{"compound": "W2Se5O", "space_group": "I4/mmm", "method": "PBEsol", "remark": "doubtful: the cell and its end members may not have kept one structure", "excess enthalpy over a mechanical mixture of Pm-3m WO3 and Pm-3m WSe3 [meV per atom]": 52.00}